Within r2SCAN meta-GGA, VW in Pm-3m is found to have an e-ph coupling constant of 0.579 and a mean free path of electrons at 300 K of 8.539 nm. Within sX-LDA, silver(I) cyanide in P6mm is found to have a frequency of the lowest Γ-point optical mode (negative values denote imaginary frequencies) of 144.1 cm-1. Within DFT (PBEsol), Y2ScZn in P4mm (remark: without LO-TO splitting) is found to have a highest phonon wavenumber at q = 0 (without LO–TO splitting) of 184 cm-1. Li2AlBSe4 in I-4 was studied in DFT (PBEsol) (remark: without LO-TO splitting), where its highest phonon wavenumber at q = 0 (without LO–TO splitting) equals 568 cm-1. Mg3NBi in Pm-3m was studied in DFT-LDA, where its calculated VBM–CBM gap equals 0.73 eV. Within DFT (PBEsol), In7PAs4Sb2 in R3m is found to have a Voigt–Reuss–Hill shear modulus of 23.37 GPa, a VRH-averaged elastic modulus E of 60.97 GPa, a C11 of 86.56 GPa, a C12 of 37.64 GPa, a C13 of 30.75 GPa and a C33 of 96.24 GPa. RbScTe2 in R-3m (uniaxially strained by -0.5% along [1-100]) was studied in DFT (PBEsol) (remark: without LO-TO splitting), where its highest phonon wavenumber at q = 0 (without LO–TO splitting) equals 235 cm-1. Within SevenNet-l3i5 (machine-learned potential), In4NAs2Bi in I-4 is found to have a Voigt–Reuss–Hill shear modulus of 15.97 GPa, a VRH-averaged elastic modulus E of 42.42 GPa, a C11 of 56.59 GPa, a C12 of 32.58 GPa, a C13 of 33.99 GPa and a C33 of 55.73 GPa.